DFT results

1. SrMgPt2Ga4 (space group #38): DFT-r2SCAN C11 103 GPa, C12 85.9 GPa, C13 44.4 GPa, C22 157 GPa, C23 52.7 GPa, C33 106 GPa